Crystal & Symmetry & System & Method & Result \\
\hline
monoclinic SnSi3CGe3 & Cm & biaxial ε_∥ = -1.5%, (001) plane & MACE-MPA-0 (machine-learned potential) & volume 19 Å³/atom \\
trigonal CoRu2 & P-3m1 & at the lattice parameters of Ru2Pt & PBEsol & density of states within about 0.2 eV of the Fermi level 1.147 states/eV per atom; spin polarisation near the Fermi level -13.89 %; largest spin moment on one atom 1.725 μB; Drude plasma energy (mean over directions) 5.927 eV; Drude plasma energy (in the basal plane) 6.394 eV; Drude plasma energy (along c) 4.860 eV \\